According to r2SCAN+U, O9 P2 V1 Zn2 (I4cm) has a pressure coefficient of the highest-frequency mode of 9.2 cm-1/GPa, a −d ln ω_max/d ln V of 0.57 and a bulk modulus (K) of 78 GPa.
According to r²SCAN, Nb3VS6 (P6322) has a pressure coefficient of the highest-frequency mode of 4.2 cm-1/GPa, a −d ln ω_max/d ln V of 0.98, a lowest Grüneisen parameter among modes from 50 cm-1 upward of 0.43 and a bulk modulus (K) of 97 GPa.